First-principles data

According to Boltzmann transport at a constant relaxation time (r²SCAN's bands fitted to HSE06's, without spin-orbit coupling), Cd4Te5Zn (space group R3m) (temperature: 600, bands: hse06, doping: 21) has a (S²σ)_max for electron doping (CRTA, τ = 10 fs, T = 600 K) of 3.5 μW/(cm K²), a best-axis power factor S²σ at optimal electron doping at 600 K for a relaxation time of 10 fs of 3.9 μW/(cm K²), a peak σS² along the most favorable axis relative to σS² along the least favorable axis at equal n-type doping (600 K) of 1.5, a S (p-type, 10²¹ cm⁻³, 600 K, constant τ) of 86.8 μV K⁻¹, a hole conductivity effective mass at p = 10²¹ cm⁻³ and 600 K of 0.84 m_0 and a p-type Fermi surface complexity factor Nv*K* (10²¹ cm⁻³, 600 K) of 2.4.